GaInMg2Li2O6 (C2) by r2SCAN meta-GGA => CBM effective mass 0.34 m_0
titanium tin sulfide TiSnS4 (I-4) by r2SCAN+rVV10 => CBM effective mass 0.68 m_0
Ba2ScBiO6 (R-3) by mBEEF => CBM effective mass 0.55 m_0
Sc2LaO4I (P4/mmm) by r2SCAN meta-GGA => CBM effective mass 0.76 m_0
SnSb4Te7 (P-3m1) by r2SCAN+rVV10 (remark: doubtful: the gap is so narrow that the bands may be inverted) => CBM effective mass 0.14 m_0
B4AsP3 (P-43m) by DFT (PBEsol) => CBM effective mass 0.37 m_0
ordered GaTe0.25S0.75 (P3m1) by HSE06+D3(BJ) => CBM effective mass 0.45 m_0
Zn3Mg2S4Se (R3m) by TASK => CBM effective mass 0.26 m_0
Pb2CdSe2Te (P3m1) by r2SCAN meta-GGA => CBM effective mass 0.21 m_0
In2Al4P5As (P3m1) by PBEsol+D3(BJ) => CBM effective mass 0.35 m_0
radium strontium selenide RaSr2Se3 (P-3m1) by rev-vdW-DF2 => CBM effective mass 0.41 m_0
Na3AuO (Pm-3m) by DFT (PBEsol) => CBM effective mass 0.24 m_0
TiSi5C6 (R3) by DFT (PBEsol) => CBM effective mass 0.62 m_0
MgIn2SnAs4 (I-42m) by r2SCAN meta-GGA => CBM effective mass 0.05 m_0
barium aluminum gallium oxide Ba2Al3GaO8 (P1) by r2SCAN meta-GGA => CBM effective mass 0.45 m_0
Sn2Cs2Br3Cl2I (Amm2) by HSE06 hybrid DFT => CBM effective mass 0.22 m_0
lanthanum yttrium tungsten nitride LaYW2N6 (Amm2) by r2SCAN meta-GGA => CBM effective mass 0.80 m_0
BiAsTe3 (P2_1/m) by MVS => CBM effective mass 0.24 m_0
Pb2CaBrCl5 (Cm) by rVV10 => CBM effective mass 0.63 m_0
MnRb2Cl4Br2 (I4/mmm) by DFT (PBEsol) => CBM effective mass 0.72 m_0
Al3AgP2Te2 (P-4m2) by DFT (PBEsol) => CBM effective mass 0.40 m_0
Hg2Mg2TeSe3 (Fmm2) by DFT (PBEsol) => CBM effective mass 0.07 m_0
Al2Ge2O7 (C2/m) by MGGAC => CBM effective mass 0.37 m_0
strontium lead selenide SrPb4Se5 (Immm) by DFT (PBEsol) (remark: doubtful) => CBM effective mass 0.28 m_0